[r2SCAN+rVV10] tetragonal (P42/nmc) Hf0.5Zr0.5O2 with Ga on 6.25% of the cation sites and compensating vacancies on 1.56% of the O sites, clamped to the polar phase's (111) plane at 0% biaxial strain, in its own lowest orientation, one quasi-random Hf15Zr15Ga2O63 cell (remark: the tetragonal cell is distorted, and is tetragonal only on average): mass density = 8.105 g cm⁻³, effective frequency of the polar lattice vibrations = 194 1/cm
[rev-vdW-DF2] solid Rh(hfac)(C2H4)2, molecular crystal, space group Pnma, 4 formula units per primitive cell: ρ = 2.123 g cm⁻³, shortest cell axis length = 8.033 Å, intermediate unit cell dimension = 8.473 Å, largest unit cell dimension = 16.825 Å
[r2SCAN+rVV10] wurtzite AlN with 8.33% Ca and 8.33% Ge on the cation sublattice, stress-free, one quasi-random Al40Ca4Ge4N48 cell: mass density = 3.489 g cm⁻³, effective polar phonon frequency normal to the c axis = 628 1/cm, effective polar phonon frequency along c = 573 1/cm
[DFT (PBEsol)] Ni2Al3 (P-3m1), randomly placed interstitial O atoms, 6.0 per 100 lattice sites, begun on the site that a DFT search chose (remark: the interstitials may not be on their most stable site; many interstitials left their starting site; not fully relaxed): ρ = 4.85 g cm⁻³, ΔV/V0 vs. the defect-free crystal with equal site count (uncertainty ≥ 0.5 percentage points) = 3.1 %